First-principles data

| Compound | Symmetry | Functional | Result |
|---|---|---|---|
| TlAg2F6 | P21/c | r2SCAN | computed band-gap energy 0.00 eV |
| Rb3Ce2AcS6 | C2/m | r2SCAN+rVV10 shifted to the HSE06 gap | direct absorption onset at α = 1 μm⁻¹ 3.21 eV; computed absorption edge offset above Eg 0.04 eV; direct absorption onset at α = 10 μm⁻¹ 5.41 eV; coefficient of direct absorption for 589 nm light 0.00 per μm; ideal solar cell efficiency for a 0.5 μm thick absorber with direct absorption only 2.0 % |
| Sr2RuAgN | P4/mmm | r2SCAN | Im ε_inter at ħω = 3 eV 6.2; Im ε_inter at ħω = 5 eV 4.2 |
| Ti2CrPd | P4/mmm | r2SCAN | EFG tensor eigenvalue Vzz for Ti 0.78 ×10²¹ V/m²; Ti-site field-gradient asymmetry parameter 0.00; magnitude of CQ(Ti) 4.64 MHz; frequency of the uppermost Ti NQR line 0.994 MHz; EFG tensor eigenvalue Vzz for Cr 3.84 ×10²¹ V/m²; Cr-site field-gradient asymmetry parameter 0.00 |